DFT (r2SCAN) predicts that tetragonal CsB(OH)$_4$ [P42$_1$2] (spin-restricted) has a density of 3.23 g/cm³ and a cohesive energy of 4.39 eV/atom.
DFT (r2SCAN) predicts that monoclinic thorium molybdenum carbide Th$_2$MoC$_2$ [C2/m] has a density of 10.36 g/cm³, an energy above competing phases of 73 meV/atom, a cohesive energy of 6.83 eV/atom and a states at Fermi level of 0.49 per eV per atom.
r2SCAN+rVV10 predicts that RbK2Se3 [Amm2, #38] has a density of 3.14 g/cm³, an energy above competing phases of 5 meV/atom and a cohesive energy of 2.90 eV/atom.
DFT (r2SCAN) predicts that CsCON [R-3c] has a density of 3.82 g/cm³, an energy above competing phases of -32 meV/atom and a cohesive energy of 5.08 eV/atom.
r2SCAN+rVV10 gives monoclinic Y$_3$ThC$_4$Cl$_4$ [Cm] a density of 4.71 g/cm³, an energy above competing phases of 34 meV/atom, a cohesive energy of 6.13 eV/atom and a states at Fermi level of 0.24 per eV per atom.
DFT (r2SCAN) gives triclinic VB$_3$O$_7$ [P1] a density of 2.42 g/cm³ and a cohesive energy of 6.40 eV/atom.
DFT (PBEsol) gives CaMg6ZrB4 [P3m1] a density of 2.66 g/cm³ and a states at Fermi level of 0.32 per eV per atom.
DFT (r2SCAN) predicts that Chevrel-type NaMo$_6$S$_8$ has a density of 5.10 g/cm³, an energy above competing phases of 0 meV/atom, a cohesive energy of 4.79 eV/atom and a states at Fermi level of 0.56 per eV per atom.
DFT (r2SCAN) predicts that rhombohedral barium copper arsenide BaCu$_4$As$_2$ [R-3m] has a density of 7.18 g/cm³, a cohesive energy of 3.73 eV/atom and a states at Fermi level of 0.223 per eV per atom.
r2SCAN+rVV10 gives RbNbS2 [R3m] a density of 4.82 g/cm³, an energy above competing phases of 27 meV/atom and a cohesive energy of 4.82 eV/atom.
DFT (r2SCAN) predicts that orthorhombic Ca-Mg-Ag compound CaMgAg [Pnma] has a density of 3.84 g/cm³, an energy above competing phases of -18 meV/atom, a cohesive energy of 2.49 eV/atom and a states at Fermi level of 0.50 per eV per atom.
DFT (r2SCAN) gives tetragonal potassium actinium niobium oxide K$_2$AcNb$_3$O$_9$ [P4/mmm] a density of 6.09 g/cm³, an energy above competing phases of -9 meV/atom, a cohesive energy of 6.29 eV/atom and a states at Fermi level of 0.23 per eV per atom.
r2SCAN+rVV10 predicts that trigonal indium selenide chloride [P3m1] has a density of 4.21 g/cm³, an energy above competing phases of 77 meV/atom and a cohesive energy of 3.19 eV/atom. In experiments on InSeCl (CdCl2 type, R-3m), the density is 4.52 g/cm³ (experimental density, not X-ray).
DFT (r2SCAN) predicts that tetragonal ordered Mg$_{0.5}$Zn$_{0.5}$Pt [I4/mmm] has a density of 13.52 g/cm³, an energy above competing phases of -2 meV/atom, a cohesive energy of 4.42 eV/atom and a states at Fermi level of 0.22 per eV per atom.
DFT (r2SCAN) predicts that monoclinic zinc gallium phosphide ZnGa$_2$P$_4$ [P2$_1$/c] has a density of 3.90 g/cm³ and a cohesive energy of 3.37 eV/atom.
r2SCAN+rVV10 gives rhombohedral mercury nickel bromide HgNiBr$_4$ [R-3m] a density of 6.14 g/cm³, an energy above competing phases of 43 meV/atom and a cohesive energy of 2.51 eV/atom.